Calculated properties

DFT (r2SCAN) predicts that AcPdAs (P63/mmc, hexagonal) has a states at Fermi level with spin-orbit coupling of 0.08 per eV per atom.

DFT (r2SCAN) predicts that FeCo5 (P4/mmm, tetragonal) has an electrons per atom (filled shells, Fe 3d) of 6.7, a band centre from the Fermi level (filled shells, Fe 3d) of -2.81 eV, an electrons per atom (filled shells, Co 3d) of 7.8 and a band centre from the Fermi level (filled shells, Co 3d) of -2.88 eV.

DFT (r2SCAN) gives RbCoPu2S4 (Cmcm, orthorhombic) a sizes of spin moments (with spin-orbit coupling, Co) of 1.90 μB and a sizes of spin moments (with spin-orbit coupling, Pu) of 4.58 μB.

Experimentally, TbMnO3 (Pnma) has a bulk modulus of 188 GPa (orthorhombic, synchrotron XRD). r2SCAN+U predicts that TbMnO3 (Pnma) has a bulk modulus of 174 GPa.

DFT (r2SCAN) predicts that NiPtCuGa (F-43m) has a mean Bader charge (Ni) of 0.04 e, a mean Bader charge (Pt) of -0.96 e, a mean Bader charge (Cu) of 0.23 e and a mean Bader charge (Ga) of 0.69 e.

hybrid DFT (HSE06) gives KCaMoCl6 (P-31c, trigonal) a calculated band gap of 3.82 eV.

r2SCAN+rVV10 shifted to the HSE06 gap gives Pd3V2S8 (P-3m1, trigonal) a refractive index at 589 nm (across c) of 3.36 and a refractive index at 589 nm (along c) of 4.46.

r2SCAN+rVV10 gives C18H12Br2F4N2 (P-1, triclinic) an energy above hull of 342 meV/atom, a cohesive energy of 5.01 eV/atom and a density of 1.90 g/cm³.

DFT (r2SCAN) predicts that ZrNi5Sb (P4/mmm) has a unscreened plasma energy of free electrons of 2.21 eV, a least unscreened plasma energy over polarisations of 1.89 eV, a lowest plasmon of 15.47 eV, a plasmonic quality −ε1/ε2 at 633 nm of 0.33, a sunlight absorbed by an opaque piece of 38 % and a daylight through a 10 nm film of 15 %.

DFT (r2SCAN) predicts that Ti4Ru (R-3m, rhombohedral) has a resistivity times mean free path along worst axis of 16.3 ×10⁻¹⁶ Ω m².

DFT (r2SCAN) predicts that Ta2WCr (P4/mmm, tetragonal) has a nearest neighbours (Ta–Cr) of 2.71 Å and a nearest neighbours (Ta–W) of 2.77 Å.

r2SCAN+rVV10 predicts that BaAuF (Cmcm, orthorhombic) has a nearest neighbours (Ba–F) of 2.60 Å and a nearest neighbours (Au–Au) of 2.75 Å.

r2SCAN+rVV10 predicts that Ba2SmInSe5 (Cmc21, orthorhombic) (remark: 4f levels left out) has an energy above hull of 0.0 meV/atom and a density of 5.73 g/cm³.

DFT (r2SCAN) predicts that BaAg2PdF6 (C2/m, monoclinic) has an energy above hull of 66 meV/atom, a cohesive energy of 3.81 eV/atom and a density of 5.91 g/cm³.

r2SCAN shifted to the HSE06 gap predicts that Ba2CrUS6 (C2/m, monoclinic) has a refractive index at 589 nm (at 58° from c) of 3.41, a refractive index at 589 nm (along b) of 3.49 and a refractive index at 589 nm (at 22° from a) of 3.52.

r2SCAN+rVV10 gives PbSeBr6 (R-3, rhombohedral) an electron density of states mass of 2.2 m_e, an effective density of conduction states at 300 K of 8e+19 per cm³, a distance to the next conduction band of 0.25 eV, a hole mass of 0.38 m_e, a hole density of states mass of 0.35 m_e and an effective density of valence states at 300 K of 5.3e+18 per cm³.

r2SCAN+rVV10 gives C3H4KN7O (P21, monoclinic) an electron mass (at 21° from [10−1]) of 5.3 m_e, an electron mass (along b) of 6.2 m_e and an electron mass (at 19° from [101]) of 8.1 m_e.

DFT (r2SCAN) predicts that La5Sn3Cl (P63/mcm, hexagonal) has an interband ε2 (0.5 eV) of 21, an interband ε2 (0.75 eV) of 18, an interband ε2 (1 eV) of 23, an interband ε2 (1.25 eV) of 18, an interband ε2 (1.5 eV) of 16 and an interband ε2 (2 eV) of 14.

DFT (r2SCAN) gives MoMn2GaN (P4/mmm) an interband ε2 (0.5 eV) of 60, an interband ε2 (0.75 eV) of 43, an interband ε2 (1 eV) of 29, an interband ε2 (1.25 eV) of 25, an interband ε2 (1.5 eV) of 27 and an interband ε2 (2 eV) of 24.

DFT (r2SCAN) predicts that Rb2HgAcF8 (P-1, triclinic) has a sizes of spin moments (with spin-orbit coupling, Hg) of 0.32 μB and a net spin moment (with spin-orbit coupling) of 0.97 μB per formula unit.

r2SCAN+rVV10 shifted to the HSE06 gap gives Ra3Ti2S7 (I4/mmm, tetragonal) a calculated onset above band gap of 0.17 eV, an onset of direct absorption at 10 per μm of 1.60 eV, a direct absorption at 589 nm of 27 per μm and an efficiency of an ideal solar cell 0.5 μm thick by direct absorption of 17.5 %.

DFT (r2SCAN) gives SmPd2Ge (Pnma) a states at the Fermi level per eV per atom of its element (Sm 5d) of 0.51, a states at the Fermi level per eV per atom of its element (Pd 4d) of 0.18, a states at the Fermi level per eV per atom of its element (Ge 4s) of 0.018 and a states at the Fermi level per eV per atom of its element (Ge 4p) of 0.40.

DFT (r2SCAN) gives Zn2B2O5 (P-1, triclinic) a nearest neighbours (B–O) of 1.35 Å and a nearest neighbours (Zn–O) of 1.96 Å.

DFT (r2SCAN) gives Sr2NiZn2 (C2/m, monoclinic) a formation energy of -0.14 eV/atom.